Calculated properties

crystal  system  functional  remark  log10 of the rate constant of molecular desorption in s⁻¹ (150 °C)
amorphous SiO2 with 4.1 OH per nm²  (cyclopentadienyl)tris(dimethylamido)hafnium adsorbed on a full inhibitor layer of methanesulfonic acid (bound by MeSO3H + OH* → CH3SO3* + H2O; 3.4 per nm²), less one molecule per cell,, 1.45 nm² cell  transition-state theory on rev-vdW-DF2//r2SCAN+rVV10  not checked against measurements; one patch of a glass that a learned potential made; the slab has a lower form; with estimated vibrations  12.2